| crystal | space group | system | measured | theory | remark | result |
|---|---|---|---|---|---|---|
| orthorhombic TiTaSi4 (titanium tantalum silicide) | #51 | (100) face, film 5.3 angstroms in thickness | - | DFT-LDA | - | mean NN distance 2.464 Å; slab thickness between the outermost nuclei 3.875 Å; smallest interatomic separation 2.335 Å |
| BiSbTe3 | R3m | sheet, 3 layers | - | optB86b-vdW | - | calculated minimum direct band gap 0.343 eV |
| SnGeSi | P3m1 | B substituting for Si (next to 1 Ge and 3 Si), 25% B | - | SCAN | - | density of states N(E) averaged over approximately EF ± 0.4 eV 0.193 states/eV per atom |
| trigonal Ge2SiC(11-20) | #156 | film 5.2 angstroms in thickness | - | GGA-PBEsol | - | electron work function 4.78 eV |
| AlB2-type zirconium diboride | - | - | - | RPBE | - | density of states N(E) averaged over approximately EF ± 0.2 eV 0.101 states/eV per atom |
| CuPt-ordered InGaSb2(11-20) | #160 | film 9.1 angstroms in thickness | - | SCAN | - | EA 3.99 eV |
| trigonal VSe2 (vanadium diselenide) | #164 | neutral vanadium vacancy, 24-atom host supercell | - | PBE+D3(BJ) | - | density of states N(E) averaged over approximately EF ± 0.4 eV 0.665 states/eV per atom; spin polarization P close to the Fermi level 1.08 %; M_tot per cell 1.094 μB; maximum site-projected spin moment 0.296 μB |
| hexagonal HfNi2Sb (hafnium nickel antimonide) | #194 | - | - | GGA-PBE | - | ΔEf -0.53 eV per atom |
| tetragonal SnGeTe2(110) | #123 | film 12.2 angstroms in thickness | - | GGA-PBEsol | - | E_vac − E_VBM 4.18 eV |
| CuPt-ordered Ga2AsSb(11-20) | #160 | film 4.2 angstroms in thickness | - | PET-OMat-S (machine-learned potential) | - | surface energy σ 0.37 J m-2 |
| HfO2 | P42/nmc | (100) surface, 10.8 Å film | - | PET-OMat-S (machine-learned potential) | - | surface energy σ 0.98 J m-2 |
| SnGeO4 | P21/c | In substituting for Sn, 25% In | - | RPBE | - | calculated maximum bandgap in the neighbourhood of the Fermi energy 1.007 eV; calculated highest occupied to lowest unoccupied eigenvalue gap 0.000 eV |
| rhombohedral YSc2InN4 (yttrium scandium indium nitride) | #160 | neutral Y vacancy, 32-atom simulation cell, with respect to the elemental phases | - | PET-OMat-S+D3(BJ) (machine-learned potential) | - | formation enthalpy 8.44 eV |
| trigonal H2ZnO2 | #164 | - | - | r2SCAN+D3(BJ)-ATM | - | calculated VBM–CBM gap 3.18 eV |
| trigonal MgCd2Zn3O6 (magnesium cadmium zinc oxide) | #157 | - | - | MACE-MPA-0 (machine-learned potential) | - | bulk modulus B0 106 GPa |
| trigonal ZrTe2 (zirconium ditelluride) | #164 | neutral Zr vacancy, 27-atom supercell, Zr-rich conditions | - | PET-MAD-S 1.6 (machine-learned potential) | doubtful: it includes the strain energy of another functional's geometry | formation enthalpy 4.46 eV |
| Hf2ZrS6 (hafnium zirconium sulfide) | - | 2D sheet | - | GGA-PBEsol | - | E_vac − E_VBM 6.32 eV |
| monoclinic Cd6S4TeSe | #8 | - | - | optB88-vdW | - | ΔEf -0.61 eV per atom |
| NbWMo2S8 | P3m1 | neutral W-on-Mo antisite (site 2 of 2), 36-atom cell | - | PBE+D3(BJ) | - | mean radial shift ⟨Δr⟩ of the defect's first neighbours (negative if inward) 0.000 Å; maximum change in position of a host atom 0.005 Å |
| orthorhombic Hf3Ti3Cr2N8 (hafnium titanium chromium nitride) | #71 | - | - | r²SCAN | - | crystallographic density Dx 9.016 g/cc; mean NN distance 2.120 Å; a-axis lattice constant 4.363 Å; b-axis length 4.366 Å; lattice parameter c 17.31 Å; mean Ti–neighbor distance (6 nearest neighbors) 2.176 Å |
| monoclinic Ti2PdNiSi4 (titanium palladium nickel silicide) | #6 | neutral Ti vacancy (11-fold site), 32-atom host supercell | - | GGA-PBEsol | - | mean radial shift ⟨Δr⟩ of the defect's first neighbours (negative if inward) -0.097 Å; maximum change in position of a host atom 0.383 Å |
| tetragonal K2Na4MnCl8 (potassium sodium manganese chloride) | #139 | - | - | GGA-PBEsol | doubtful | electron effective mass 7.82 m_0 |
| tetragonal Rh-Co-Ni-Al compound RhCo2NiAl4 | #123 | - | - | GGA-PBE | - | a-axis lattice constant 2.915 Å; lattice parameter c 11.54 Å; crystallographic density Dx 6.561 g/cc; mean NN distance 2.500 Å; mean Rh–neighbor distance (14 nearest neighbors) 2.730 Å |
| tetragonal Ti-Ta-Ru compound TiTaRu2(110) | #123 | film 8.7 angstroms in thickness | - | GGA-PBEsol | - | calculated VBM–CBM gap 0.00 eV |
| CaHgGeSb2 | P-6m2 | Sc substituting for Ca, 1 in 6 | - | GGA-PBEsol | - | energy of substitution 0.03 eV |
| monoclinic Hf3ZrTi2N6 (hafnium zirconium titanium nitride) | #6 | - | - | PET-OMat-S (machine-learned potential) | - | modulus of rigidity (Hill average) 139.3 GPa; VRH-averaged elastic modulus E 352.0 GPa; highest Gamma-point phonon wavenumber of the calculated cell 565.7 cm^-1; HfTiN2–HfZrN2 mixing energy (P2/m endmembers as reference) 10.49 meV/atom; isotropic Poisson ratio (VRH) 0.264; longitudinal wave velocity of the polycrystalline aggregate 6.580 km/s |
| rhombohedral GeBiSbSe4 | #160 | - | - | rev-vdW-DF2 | - | ΔEf -0.29 eV per atom |
| orthorhombic PtGe2 (platinum digermanide) | #58 | (010) face, film 9.3 angstroms in thickness | - | DFT-LDA | - | electron work function 4.92 eV |
| SiGe | I-4m2 | (100) surface, 7.9 Å film, hydrogen-capped | - | SevenNet-l3i5 (machine-learned potential) | - | surface energy referenced to the bulk and molecular H2 0.295 J m-2 |
| cubic NiO (nickel oxide) | #225 | (110) face, film 7.3 angstroms in thickness | NiO (NaCl type, Fm-3m): work function = 5.55 eV | GGA-PBEsol | doubtful | electron work function 4.65 eV |
| tetragonal Nb (niobium) | #139 | W at a substitutional site, (001)-oriented, in-plane biaxial strain of +1.5%, 1 of 32 sites doped | - | GGA-PBEsol | - | energy of substitution -0.06 eV |
| rhombohedral ScSbSe2Te | #160 | - | - | PBE+D3(BJ) | - | a-axis lattice constant 3.983 Å; lattice parameter c 28.63 Å; crystallographic density Dx 5.728 g/cc; mean NN distance 2.791 Å; avg. interlayer spacing 9.542 Å |